Calculated properties

Task: estimate the vdW-DF-C09 result for BaInSnH [P3m1].
Answer: mh* (harmonic average over directions) 0.116 m₀

Q: What does rVV10 give for Hf2ZrTiS4Se4 [P1, No. 1] (remark: doubtful: the gap is so narrow that the bands may be inverted)?
A: The mh* (harmonic average over directions) is 0.253 m₀.

Task: estimate the PBEsol+D3 result for BaAgAuSiSe4 [C2, No. 5].
Answer: mh* (harmonic average over directions) 0.368 m₀

Task: estimate the LDA result for LaSc3O6 [R-3, No. 148] (remark: doubtful).
Answer: mh* (harmonic average over directions) 2.079 m₀

Task: estimate the r²SCAN-L result for Cd2HgSeTe2 [Imm2, No. 44].
Answer: mh* (harmonic average over directions) 0.120 m₀

Task: estimate the GGA-PBEsol result for CaCdOTe [P6_3mc, No. 186].
Answer: mh* (harmonic average over directions) 0.243 m₀, G_VRH 22.84 GPa, Hill Young's modulus EH 59.80 GPa, elastic tensor component C11 85.90 GPa and elastic tensor component C12 40.41 GPa

Task: estimate the LDA result for TiSi3C4 [P3m1].
Answer: mh* (harmonic average over directions) 0.737 m₀

Task: estimate the GGA-PBEsol result for Mg6SnO8 [Fm-3m] (remark: doubtful).
Answer: mh* (harmonic average over directions) 1.560 m₀

Q: What does LDA give for LuHBrI [P6_3mc, No. 186]?
A: The mh* (harmonic average over directions) is 0.853 m₀.

Task: estimate the mTASK result for Cu2ZnSnSe2S2 [Pmn2_1, No. 31].
Answer: mh* (harmonic average over directions) 0.410 m₀

Q: What does r²SCAN+rVV10 give for MoZnInF6 [P312]?
A: The mh* (harmonic average over directions) is 2.779 m₀ and the largest single-site spin moment (m_max) is 1.987 μ_B.

Q: What does r²SCAN give for Y4In2O9 [Cm, No. 8] (remark: doubtful)?
A: The mh* (harmonic average over directions) is 2.155 m₀.

Q: What does r²SCAN give for Mg4ZnCdSe6 [P1]?
A: The mh* (harmonic average over directions) is 0.482 m₀, the G_VRH is 18.59 GPa, the Hill Young's modulus EH is 49.83 GPa, the highest zone-center phonon frequency of the computed cell is 300.7 cm-1, the mixing enthalpy with respect to Cc Mg2CdSe3 and Cc Mg2ZnSe3 is 2.807 meV/atom and the Hill-averaged Poisson ratio is 0.340.

Task: estimate the GGA-PBEsol result for KNaRb2Se2 [P4mm] (remark: doubtful).
Answer: mh* (harmonic average over directions) 1.656 m₀

Task: estimate the r²SCAN result for LaAlB2O6 [R-3, No. 148].
Answer: mh* (harmonic average over directions) 2.477 m₀

Task: estimate the r²SCAN+rVV10 result for GeSn2S6 [R-3] (remark: doubtful).
Answer: mh* (harmonic average over directions) 1.469 m₀

Q: What does HSEsol give for Ca2MoO5 [C2, No. 5] (remark: doubtful)?
A: The mh* (harmonic average over directions) is 2.230 m₀.

Task: estimate the r²SCAN result for Ca4NBiTe [Cmcm].
Answer: mh* (harmonic average over directions) 0.272 m₀

Task: estimate the WC result for LaYCN2O2 [P3m1, No. 156] (remark: doubtful).
Answer: mh* (harmonic average over directions) 1.843 m₀

Q: What does r²SCAN give for CaMgZnWO6 [R3] (remark: doubtful)?
A: The mh* (harmonic average over directions) is 3.409 m₀.

Q: What does r²SCAN give for Ba3La4S9 [R3, No. 146] (remark: doubtful)?
A: The mh* (harmonic average over directions) is 1.199 m₀.

Task: estimate the r²SCAN result for Lu2CN2O2 [P6_3/mmc, No. 194].
Answer: mh* (harmonic average over directions) 2.428 m₀

Task: estimate the GGA-PBEsol result for CsNaAu2F8 [Imm2, No. 44].
Answer: mh* (harmonic average over directions) 3.549 m₀

Task: estimate the WC result for B2NP [P-4m2, No. 115].
Answer: mh* (harmonic average over directions) 0.259 m₀